First-principles data

Q: What does DFT-PBEsol give for hexagonal Al2In3Ti3 (10-10) (space group P-62m) (t_film = 19.2 Å)?
A: The surface energy σ is 1.5 J/m².

Task: estimate the r2SCAN+SOC result for tetragonal AgHfPd2 (110) (space group P4/mmm) (t_film = 9.6 Å).
Answer: surface energy σ 1.5 J/m²

Q: What does DFT-PBEsol give for orthorhombic AlNZr3 (110) (space group Cmcm) (t_film = 12.8 Å)?
A: The surface energy σ is 2.2 J/m².

Q: What does hybrid DFT (HSE06) give for tetragonal Ge3RuSr (100) (space group I4mm) (t_film = 11.1 Å) (remark: doubtful: it includes the strain energy of another functional's geometry)?
A: The surface energy σ is 0.9 J/m².

Task: estimate the optB86b-vdW result for rhombohedral Cu2Mg2Sn2Sr (10-11) (space group R-3m) (t_film = 11.5 Å) (remark: doubtful: it includes the strain energy of another functional's geometry).
Answer: surface energy σ 1.2 J/m²

Q: What does DFT-PBEsol give for tetragonal Co2Ni (110) (space group I4/mmm) (t_film = 5.2 Å)?
A: The surface energy σ is 2.9 J/m².

Task: estimate the DFT-PBEsol result for hexagonal AsC2Hf4Te (11-20) (space group P-6m2) (t_film = 6.9 Å).
Answer: surface energy σ 2.1 J/m²

Q: What does DFT-PBEsol give for the (001) surface of Cs2PaF7 (space group C2/c) (13.9 Å film)?
A: The surface energy σ is 0.1 J/m².

Task: estimate the MACE-MPA-0 (machine-learned potential) result for the (100) surface of MgZn3O4 (space group I4/mmm) (6.4 Å film).
Answer: surface energy σ 0.7 J/m²

Task: estimate the hybrid DFT (HSE06) result for the (001) surface of ScNiGa2 (space group Cmcm) (9.6 Å film) (remark: doubtful: it includes the strain energy of another functional's geometry).
Answer: surface energy σ 1.9 J/m²

Task: estimate the DFT (r2SCAN) result for the (100) surface of GaAl4N5 (space group I-4) (10.4 Å film).
Answer: surface energy σ 4.4 J/m²

Task: estimate the hybrid DFT (HSE06) result for orthorhombic Ag2SnTe3 (100) (space group Cmc2_1) (t_film = 6.7 Å).
Answer: surface energy σ 0.1 J/m²